DFT results

Compound; Case; Theory; Remark; Position of the reacted slab's lowest empty electronic state relative to E_vac after release of any product gas [eV]
H-terminated Si(100)-(2×1) with one H per dimer atom; reaction Si-H* + B(OiPr)3 → Si-B(OiPr)2* + iPrOH (ligand exchange on a hydrogen-ended surface), A_cell = 1.18 nm²; HSE06-D3(BJ)//r2SCAN+rVV10; its k-points omit Γ, so the gap may be too wide; -2.82
α-cristobalite SiO2(101) surface with 4.9 single silanol groups/nm²; "reaction Si-O-H* + Ti(OMe)4 → Si-O-Ti(OMe)3* + MeOH (next cycle's ligand exchange; following O-H* + SiCl4 → O-SiCl3* + HCl and then O-SiCl3* + H2O → O-SiCl2(OH)* + HCl and then O-SiCl2(OH)* + H2O → O-SiCl(OH)2* + HCl and then O-SiCl(OH)2* + H2O → O-Si(OH)3* + HCl; the grafted Si is bonded to one O of the surface), A_cell = 1.63 nm²"; HSE06-D3(BJ)//r2SCAN+rVV10; -; -2.06